{"compound": "MgZnSSe (11-20) surface", "space_group": "P3m1, trigonal", "system": "film 4.0 angstroms in thickness", "method": "MACE-MPA-0 (machine-learned potential)", "specific surface energy [J m-2]": 0.28}
{"compound": "half-Heusler MgCuBi", "method": "PBE", "electronic density of states near the Fermi level (within about 0.4 eV) [states/eV per atom]": 0.209}
{"compound": "zincblende CdTe (110) surface", "space_group": "F-43m, cubic", "system": "film 11.7 angstroms in thickness", "method": "PBE", "mean nearest-neighbour distance [angstrom]": 2.824, "separation of the film's two opposite outermost atomic planes [angstrom]": 9.758, "shortest interatomic contact [angstrom]": 2.801}
{"compound": "Te (100) surface", "space_group": "Cmmm, orthorhombic", "system": "film 11.3 angstroms in thickness", "method": "r2SCAN", "remark": "doubtful", "electronic density of states near the Fermi level (within about 0.2 eV) [states/eV per atom]": 0.456}